Hf₃Ir₅ in Pbam by DFT-PBEsol → shear modulus (Hill average) 113.5 GPa, Young's modulus (Hill average) 296.5 GPa, Poisson's ratio (Hill average) 0.307, longitudinal speed of sound in a polycrystal 4.593 km/s, transverse speed of sound in a polycrystal 2.425 km/s, elastic Debye temperature 319.7 K
Sc₄RuCu₂Zn in R3̄m by MACE-MPA-0 (machine-learned potential) → shear modulus (Hill average) 46.07 GPa, Young's modulus (Hill average) 118.0 GPa, elastic constant C11 149.7 GPa, elastic constant C12 62.23 GPa, elastic constant C13 53.71 GPa, elastic constant C33 170.1 GPa
CsTlIn₂Cl₄ in P2/m, keeping the RbTlIn₂Cl₄ lattice by DFT-PBEsol → shear modulus (Hill average) 6.54 GPa, Young's modulus (Hill average) 18.11 GPa, Poisson's ratio (Hill average) 0.384, longitudinal speed of sound in a polycrystal 2.754 km/s, transverse speed of sound in a polycrystal 1.195 km/s
TaMnPt₂ in I4/mmm by PET-OMat-S (machine-learned potential) → shear modulus (Hill average) 107.7 GPa, Young's modulus (Hill average) 273.9 GPa, elastic constant C11 269.4 GPa, elastic constant C12 148.0 GPa, elastic constant C13 152.4 GPa, elastic constant C33 372.1 GPa
MgTaAu6 in P4/mmm by SevenNet-0 (machine-learned potential) → shear modulus (Hill average) 18.17 GPa, Young's modulus (Hill average) 52.19 GPa, elastic constant C11 157.4 GPa, elastic constant C12 121.8 GPa, elastic constant C13 124.1 GPa, elastic constant C33 167.5 GPa
TiMo₃As₈ in Pm by PET-MAD-S 1.6 (machine-learned potential) → shear modulus (Hill average) 57.42 GPa, Young's modulus (Hill average) 148.4 GPa, Poisson's ratio (Hill average) 0.292, longitudinal speed of sound in a polycrystal 5.075 km/s, transverse speed of sound in a polycrystal 2.749 km/s, elastic Debye temperature 355.0 K
MnFeHfSi2 in I-4m2 by DFT-r2SCAN (remark: doubtful) → shear modulus (Hill average) 76.27 GPa, Young's modulus (Hill average) 195.7 GPa, elastic constant C11 196.8 GPa, elastic constant C12 148.1 GPa, elastic constant C13 95.79 GPa, elastic constant C33 279.4 GPa
RbPbBi in P6₃mc, keeping the RbSnBi lattice by DFT-PBEsol → shear modulus (Hill average) 10.96 GPa, Young's modulus (Hill average) 28.26 GPa, elastic constant C11 39.45 GPa, elastic constant C12 19.22 GPa, elastic constant C13 14.55 GPa
TiFeB₂ in P2₁/c by PET-OMat-S (machine-learned potential) → shear modulus (Hill average) 159.1 GPa, Young's modulus (Hill average) 380.1 GPa, Poisson's ratio (Hill average) 0.195, longitudinal speed of sound in a polycrystal 8.629 km/s, transverse speed of sound in a polycrystal 5.313 km/s, elastic Debye temperature 831.9 K
Pt₃Ni₃Ge₄ in Cm by MACE-MPA-0 (machine-learned potential) → shear modulus (Hill average) 49.00 GPa, Young's modulus (Hill average) 132.4 GPa, Poisson's ratio (Hill average) 0.351, longitudinal speed of sound in a polycrystal 4.274 km/s, transverse speed of sound in a polycrystal 2.046 km/s, elastic Debye temperature 278.2 K
Ga₄GeSb₂Se in I4̄2m by vdW-DF2 → shear modulus (Hill average) 21.79 GPa, Young's modulus (Hill average) 53.72 GPa, elastic constant C11 54.36 GPa, elastic constant C12 23.31 GPa, elastic constant C13 22.70 GPa, elastic constant C33 55.34 GPa
Sr4MgSe5 in I4/mmm by MACE-MPA-0 (machine-learned potential) → shear modulus (Hill average) 29.07 GPa, Young's modulus (Hill average) 71.86 GPa, elastic constant C11 82.15 GPa, elastic constant C12 32.66 GPa, elastic constant C13 20.21 GPa, elastic constant C33 98.06 GPa